Compound, Case, Theory, Remark, Result
bare W(110) substrate, "ordered monolayer of the carboxylic acid C13H10O2 (R-COOH → RCOO* + ½ H2, R = biphenyl-4-yl)", optB88-vdW on rev-vdW-DF2 geometries, "not checked against measurements; a small difference, which magnifies errors; at one density or more, a carboxylate has bent over, and binds through its carbon too", "ΔE per added molecule (3.54 → 4.04 molecules/nm², ΔE < 0 favorable) -3.9 eV"
clean ruthenium (0001) surface, "inhibitor layer of trimethylamine (bound by NMe3 → C3H8N* + ½ H2), lateral cell area: 1.57 nm²", optB88-vdW//r²SCAN+rVV10, r2SCAN+rVV10 missed its lab check on layers' densities and losses, reaction energy per added molecule from 0 to 0.6 per nm² -1.06 eV; reaction energy per added molecule from 0.6 to 1.3 per nm² -0.91 eV; reaction energy per added molecule from 1.3 to 1.9 per nm² -0.84 eV; reaction energy per added molecule from 1.9 to 2.5 per nm² -0.67 eV; reaction energy per added molecule from 2.5 to 3.2 per nm² -0.14 eV
clean copper (100) surface, "inhibitor layer of aniline (bound by aniline → C6H6N* + ½ H2), lateral cell area: 1.01 nm²", r²SCAN+rVV10, this method missed its lab check on layers' densities and losses, reaction energy per added molecule from 0 to 1 per nm² -0.98 eV; reaction energy per added molecule from 1 to 2 per nm² -0.84 eV; reaction energy per added molecule from 2 to 3 per nm² -0.67 eV; reaction energy per added molecule from 3 to 3.9 per nm² -0.68 eV; reaction energy per added molecule from 3.9 to 4.9 per nm² 0.43 eV
bare monoclinic HfO2(-111), "ordered monolayer of the carboxylic acid C11H5F17O2 (R-COOH → RCOO* + H*, R = 1H,1H,2H,2H-perfluorodecyl, H* on a surface anion)", BEEF-vdW on rev-vdW-DF2 geometries, "not checked against measurements; a small difference, which magnifies errors", "ΔE per added molecule (2.29 → 3.44 molecules/nm², ΔE < 0 favorable) -2.5 eV"
bare Mo(110) substrate, "ordered monolayer of the thiol C12H26S (R-SH → RS* + ½ H2, R = dodecyl)", optB88-vdW on rev-vdW-DF2 geometries, "not checked against measurements; a small difference, which magnifies errors", "ΔE per added molecule (3.58 → 4.09 molecules/nm², ΔE < 0 favorable) -3.5 eV; ΔE per added molecule (4.09 → 4.77 molecules/nm², ΔE < 0 favorable) -3.8 eV"
amorphous SiO2 with 4.1×10¹⁴ OH/cm², "inhibitor layer of chlorotrimethylsilane (bound by SiMe3Cl + H* → SiC3H9* + HCl), lateral cell area: 1.45 nm²", optB88-vdW//r²SCAN+rVV10, r2SCAN+rVV10 missed its lab check on layers' densities and losses; one patch of a glass that a learned potential made; the slab has a lower form; this layer may not form, reaction energy per added molecule from 0 to 0.7 per nm² -0.46 eV; reaction energy per added molecule from 0.7 to 1.4 per nm² -0.47 eV; reaction energy per added molecule from 1.4 to 2.1 per nm² -0.33 eV; reaction energy per added molecule from 2.1 to 2.8 per nm² -0.07 eV; reaction energy per added molecule from 2.8 to 3.4 per nm² 0.14 eV
amorphous Al2O3 with 7.2×10¹⁴ OH/cm², "inhibitor layer of pivalic acid (bound by tBuCOOH + OH* → C5H9O2* + H2O), lateral cell area: 1.11 nm²", r²SCAN+rVV10, this method missed its lab check on layers' densities and losses; one patch of a glass that a learned potential made; the slab has a lower form, reaction energy per added molecule from 0 to 0.9 per nm² -1.00 eV; reaction energy per added molecule from 0.9 to 1.8 per nm² -0.68 eV; reaction energy per added molecule from 1.8 to 2.7 per nm² -0.46 eV; reaction energy per added molecule from 2.7 to 3.6 per nm² -0.17 eV; reaction energy per added molecule from 3.6 to 4.5 per nm² 2.08 eV